Simulation summary

Zr2MnPt9 (P4/mmm)
functional: DFT (r2SCAN)
DOS within ~0.4 eV of E_F: 0.506 states/eV per atom
DOS spin polarization near E_F: 11.27 %
largest local magnetic moment (spin contribution): 4.297 μ_B

Ti3Ni2Au3 (P-62m), Pt substituting for Au, 1 in 9
functional: hybrid DFT (HSE06)
substitutional energy: -1.1 eV

Au3Ag3Al2 (P-62m), (10-10) slab, 18.8 Å thick film
functional: DFT (LDA)
WF: 4.7 eV

CrB-type VB (Cmcm), (100) surface, 4.5 Å film
functional: DFT (r2SCAN)
mean NN distance: 1.951 Å
film thickness (nucleus to nucleus): 2.875 Å
minimum interatomic distance: 1.716 Å

WMo2VS8 (P-6m2), neutral vacant sulfur site (site 4 of 4), 36-atom supercell
functional: r2SCAN+D3(BJ)
average outward movement of the atoms coordinating the defect site: 0.353 Å
displacement d_max of the most displaced host atom: 1.431 Å

Mg6STe4Se (C2)
functional: DFT-PBEsol
average volume per atom: 23 Å³ per atom

VNbCSn (P-3m1), neutral vacant carbon site (next to 6 Nb), 32-atom supercell
functional: DFT (r2SCAN)
average outward movement of the atoms coordinating the defect site: -0.032 Å
displacement d_max of the most displaced host atom: 0.049 Å

Mg3CdSn2O8 (C2/m), indium on the tin site, substitution level 1/4
functional: hybrid DFT (HSE06)
calculated maximum gap around the Fermi energy: 2.212 eV
calculated gap between the highest occupied and lowest unoccupied levels: 0.700 eV
total magnetization of the cell: 1 μ_B
largest local magnetic moment (spin contribution): 0.238 μ_B

Ca3Au2AgIn3 (P-62m), (10-10) slab, 6.8 Å thick film
functional: WC
remark: doubtful: it includes the strain energy of another functional's geometry
surface energy σ: 1.1 J m-2

HfTaSe4 (P-3m1), neutral Ta vacancy, 36-atom cell
functional: mBEEF
DOS within ~0.4 eV of E_F: 0.336 states/eV per atom

W2TiMoSe8 (Cm), niobium on the tungsten site (site 2 of 2), substitution level 1/4
functional: PET-MAD-S 1.6 (machine-learned potential)
remark: doubtful: it includes the strain energy of another functional's geometry
substitutional energy: -1.2 eV

CdZn2Se3 (Cc), (010) slab, 6.1 Å thick film
functional: hybrid DFT (HSE06)
calculated energy gap: 2.6 eV

NiAu2, (001)-oriented film, about 13 Å thick, with silver in place of the outermost gold
functional: DFT (LDA)
magnetic moment per atom: 0.1 μB per atom

Fe3CoP4 (Pm), platinum on the cobalt site, substitution level 1/4
functional: PBEsol+DMFT
largest local d moment surviving at long times in the paramagnet: 0.270 μ_B
maximum equal-time d-shell moment: 1.635 μ_B

Zr3Rh2PdAlIn2 (Amm2)
functional: PBEsol+DMFT
largest local d moment surviving at long times in the paramagnet: 0.012 μ_B
maximum equal-time d-shell moment: 1.226 μ_B
m*/m_band: 1.021

Sc3IrGa5 (P-62m), (10-10) slab, 17.1 Å thick film
functional: hybrid DFT (HSE06)
calculated energy gap: 0.0 eV

NbMo6 (C2/m)
functional: PET-MAD-S 1.6 (machine-learned potential)
average volume per atom: 16 Å³ per atom

MgAu2Ga (P6_3/mmc), (10-10) slab, 7.6 Å thick film
functional: DFT-PBEsol
surface energy σ: 1.3 J m-2

Bi2SSeCl2 (P3m1), yttrium on the bismuth site (next to 3 Cl and 3 Se), substitution level 1/8
functional: optB88-vdW
calculated maximum gap around the Fermi energy: 1.430 eV
calculated gap between the highest occupied and lowest unoccupied levels: 1.430 eV

ordered Hf0.6Zr0.4C (I4/mmm), (110) slab, 9.3 Å thick film
functional: HISS
WF: 4.2 eV

CdZnSeTe (Pm), antimony on the cadmium site (site 2 of 2), substitution level 1/8
functional: DFT (r2SCAN)
length of lattice vector a: 7.057 Å
unit-cell edge length b: 4.318 Å
c-axis length: 7.622 Å
avg. dopant–NN distance (4 neighbors): 2.953 Å
ΔV_atom/V_atom: 1.540 %

PbMn2Br6, iodine on the bromine site (next to 3 Mn) in a sheet, substitution level 1/18
functional: r2SCAN+rVV10
EA: 3.7 eV

Li2TeF6 (P312)
functional: DFT (r2SCAN)
hole eff. mass (directional harmonic avg.): 2.061 m0

TaAlSi (P3_212), (0001) slab, 6.7 Å thick film
functional: DFT-PBEsol
WF: 4.1 eV

Ca4MnCoTa2O12 (P-1)
functional: DFT (LDA)
magnetic moment per atom: 0.3 μB per atom

BaSr3Pd (I4mm)
functional: PET-OMAD-S (machine-learned potential)
formation enthalpy: -0.3 eV atom⁻¹

ZrAgAl (Cmcm), (110) slab, 9.1 Å thick film
functional: WC
DOS within ~0.2 eV of E_F: 0.799 states/eV per atom

Cs2CaCl2I2 (I4/mmm), (100) surface, 13.5 Å film
functional: PBEsol+D3(BJ)
ionization energy: 5.0 eV

PbGeTeO6 (P312), vanadium on the tellurium site, substitution level 1/6
functional: AM05
calculated maximum gap around the Fermi energy: 1.388 eV
calculated gap between the highest occupied and lowest unoccupied levels: 0.000 eV

IrAsTe (P2_13), (001) slab, 12.3 Å thick film
functional: mBEEF
calculated lowest direct band-gap energy E_dir: 0.514 eV

Ta2Mn3Ge (R-3m), neutral vacant germanium site, vs. pure elements, 24 atoms/cell
functional: DFT (LDA)
remark: doubtful: it includes the strain energy of another functional's geometry
E_f: 4.5 eV

Si8C2Sn5Ge (Amm2)
functional: hybrid DFT (HSE06)
calculated energy gap: 0.0 eV